Computed values

CuF8Ni2Sr [Cmmm] | r²SCAN+U | effective electron mass in the a direction 10 m0
IrLi3Na2O6 [C2/m], 193Ir Mössbauer spectrum | DFT-r2SCAN | isomer shift (IS) at the Ir site relative to Ir metal 1.66 mm/s
CoSrZn11 [C2/m] | DFT-r2SCAN | electric field gradient (EFG) Vzz at strontium nuclei 3.79 ×10²¹ V/m² | ηQ(Sr) 0.87 | size of the Sr NMR quadrupolar coupling CQ 27.9 MHz | frequency of the uppermost Sr NQR line 4.36 MHz | electric field gradient (EFG) Vzz at cobalt nuclei 2.58 ×10²¹ V/m² | ηQ(Co) 0.04
ScCoRuAl [F-43m] | DFT-r2SCAN | bulk modulus 131 GPa
CoNi2Si [P21/m] | DFT-r2SCAN | local magnetic moment on Co 1.24 μ_B | local magnetic moment on Si -0.03 μ_B
ZrCu2Al5 [I4/mmm] | DFT-r2SCAN | partial DOS of Zr 4d states at EF per eV and Zr atom 0.53 | partial DOS of Cu 3d states at EF per eV and Cu atom 0.047 | partial DOS of Al 3p states at EF per eV and Al atom 0.16
C12H8Cu3N14O6 [P-1] | r²SCAN+rVV10 | electron DOS effective mass 7.6 m0 | effective density of states at the conduction band edge at 300 K 5.2e+20 cm^-3 | spacing of the two lowest conduction bands in the spin channel of the CBM 0.01 eV | energy of the opposite-spin conduction band minimum above the CBM 1.33 eV | hole effective mass mp* 8.5 m0 | density-of-states mass md* for holes 5.2 m0
LaIrIn2Bi [P4/mmm] | r²SCAN+rVV10 | absorptive part of the interband relative permittivity at 0.5 eV 27 | absorptive part of the interband relative permittivity at 0.75 eV 16 | absorptive part of the interband relative permittivity at 1 eV 13 | absorptive part of the interband relative permittivity at 1.25 eV 15 | absorptive part of the interband relative permittivity at 1.5 eV 13 | absorptive part of the interband relative permittivity at 2 eV 23